PET-OMat-S (machine-learned potential) gives V6WSn in Pm-3 (remark: without LO-TO splitting) a top zone-centre optical mode of 283 cm⁻¹.

r2SCAN meta-GGA predicts that CoNi3Cu2Sn2 in Fmmm has a minimum optical phonon frequency ω_min at the Γ point (imaginary modes negative) of 72.36 cm⁻¹.

HSEsol gives AgAuSn2 in P4/mmm (remark: without LO-TO splitting) a top zone-centre optical mode of 104 cm⁻¹.

HSE12s predicts that Mn3Co4Ru2Bi3 in Imm2 (remark: doubtful: the reference from which the result counts may be unsound) has an E_mix (ref. MnRu2Bi and MnCo2Bi, both Fm-3m) of -13.18 meV atom⁻¹.

r2SCANh gives Mg4ZnO5 in R-3m (+1.6% biaxial strain in the (0001) plane, other dimensions held) a calculated minimum direct band gap of 4.955 eV.

HSE06 hybrid DFT gives Rb2LiIrBr6 in P-3m1 a calculated bandgap energy of 3.03 eV.

HSE06 hybrid DFT gives Mg3BN3 in P4/mmm (at a pressure of 16 GPa) a calculated minimum direct band gap of 1.494 eV.

PET-OMAD-S (machine-learned potential) predicts that InAlBAs3 in Cm has an isotropic shear modulus μ (Hill approximation) of 40.42 GPa, an E_VRH of 102.8 GPa, a Hill-averaged Poisson ratio of 0.271, a Vickers hardness predicted by an empirical model of 6.104 GPa, a longitudinal wave speed cL in a polycrystal of 5.074 km s⁻¹ and a speed of sound (shear waves, polycrystal) of 2.842 km s⁻¹.

PET-MAD-S 1.6 (machine-learned potential) gives SrMgZnGa2 in I-4m2 (+0.75% biaxial strain parallel to (110)) a minimum optical phonon frequency ω_min at the Γ point (imaginary modes negative) of 91.42 cm⁻¹.

DFT (PBEsol) predicts that TiHgSe2 in R3m has a mass density of 7.422 g/cm³, an average distance from each atom to its closest neighbor of 2.754 angstrom, a unit-cell parameter a of 3.442 angstrom, a unit-cell edge length c of 26.59 angstrom and an average distance from the Ti site to its 6 nearest neighbors of 2.531 angstrom.

r2SCAN meta-GGA predicts that BaNiBiO6 in P312 has an E_f of -1.26 eV per atom.

DFT (PBEsol) gives K2HfCl2Br4 in C2/m (remark: without LO-TO splitting) a top zone-centre optical mode of 291 cm⁻¹.